WNbTe4, 2D sheet by PBEsol (remark: doubtful: the cell and its end members may not have kept one structure) => mixing enthalpy ΔH_mix with respect to WTe2 and NbTe2 in the same 2D structure 4.335 meV atom⁻¹